When the reaction O-H* + Ru(tmm)(CO)3 → O-Ru(CO)3(tmm·H)* (Ru(tmm)(CO)3 = tricarbonyl(trimethylenemethane)ruthenium) at a full inhibitor layer of (dimethylamino)dimethyl(octyl)silane (bound by SiMe2(nOct)(NMe2) + H* → SiC10H23* + C2H7N; 2.8 per nm²), less one molecule per cell, on amorphous SiO$_2$ with 4.1 OH/nm² (1.45 nm² cell) is calculated with rev-vdW-DF2//r²SCAN+rVV10 (remark: not checked against measurements; one patch of a glass that a learned potential made; the reference layer relaxed to a lower form; the slab has a lower form), the transition-state energy (relative to the separated reactants) is 1.04 eV, the activation barrier (from the adsorbed state) is 1.66 eV, the shift of the transition-state energy by the inhibitor (inhibited less uninhibited surface, each at its best site) is 0.80 eV and the reaction energy (from the separated reactants to the adsorbed products) is -0.27 eV. When tricarbonyl(cycloheptatriene)molybdenum adsorbed on a full inhibitor layer of bis(dimethylamino)dimethylsilane (bound by SiMe2(NMe2)2 → SiC4H12N* + C2H6N*; 1.1 per nm²) on bare TiN(100) slab (1.78 nm² cell) is calculated with r²SCAN+rVV10, the shortest distance from the molecule's O to the surface's Ti is 2.22 Å, the height of the precursor's Mo above the undisturbed layer's top heavy atom is 1.8 Å and the net Bader charge of the adsorbed molecule is -0.89 e. We ran HSE06-D3(BJ)//r²SCAN+rVV10 on the reaction C4H9S* → C4H8 + S* + H* at a full inhibitor layer of butanethiol (bound by BuSH + NH2* → C4H9S* + NH3; 3.8 per nm²) on aminated monoclinic HfO2(001), with 3.8 bridging NH2 and 3.8 bridging OH per nm² (1.06 nm² cell) (remark: r2SCAN+rVV10 missed its lab check on layers' densities and losses; a higher saddle may lie on the way; other bonds change too; the slab has a lower form) and found that its activation barrier is 3.14 eV. We ran transition-state theory on r²SCAN+rVV10 on the reaction Ru(EtCp)2 → C14H17Ru* + H* (by C-H scission; Ru(EtCp)2 = bis(ethylcyclopentadienyl)ruthenium) at a full inhibitor layer of butanethiol (bound by BuSH → C4H9S* + ½ H2; 6.1 per nm²), less one molecule per cell, on bare (110) face of tungsten (1.48 nm² cell, gas at 10 Pa) (remark: not checked against measurements; an unconfirmed saddle; assumes that the H is carried off; the reference layer relaxed to a lower form; with estimated vibrations) and found that its log10 of the net rate per site in s⁻¹, ignoring competing reactions (150 °C) is -10.4, its log10 of the net rate per site in s⁻¹, ignoring competing reactions (250 °C) is -8.8 and its log10 of the net rate per site in s⁻¹, ignoring competing reactions (350 °C) is -7.6. We ran transition-state theory on r²SCAN+rVV10 on the reaction Hf(MeCp)2Me2 → Hf(MeCp)Me2* + MeCp* (Hf(MeCp)2Me2 = dimethylbis(methylcyclopentadienyl)hafnium) at a full inhibitor layer of butanethiol (bound by BuSH → C4H9S* + ½ H2; 5.7 per nm²), less one molecule per cell, on bare (0001) face of ruthenium (1.57 nm² cell, gas at 10 Pa) (remark: not checked against measurements; from a constrained structure, not a true saddle; the final products' energy is unknown; with estimated vibrations) and found that its log10 of the net rate per site in s⁻¹, ignoring competing reactions (150 °C) is -58.0, its log10 of the net rate per site in s⁻¹, ignoring competing reactions (250 °C) is -47.4 and its log10 of the net rate per site in s⁻¹, ignoring competing reactions (350 °C) is -40.2. When HfCl4 adsorbed on a full inhibitor layer of butylsilane (bound by SiH3(nBu) → SiC4H11* + ½ H2; 6.1 per nm²), less one molecule per cell, on bare (111) face of copper (1.48 nm² cell, gas at 10 Pa) is calculated with transition-state theory on r²SCAN+rVV10 (remark: not checked against measurements; with estimated vibrations), the log10 of the equilibrium fractional coverage by the intact molecule, ignoring reactions (250 °C) is -8.9.